DFT results

Ba<sub>7</sub>ZrB<sub>6</sub>O<sub>18</sub> (space group R-3), self-trapped electron by DFT-r2SCAN => polaron stabilization energy 1.09 eV, energy level below the conduction band minimum 2.39 eV, lattice distortion energy 1.30 eV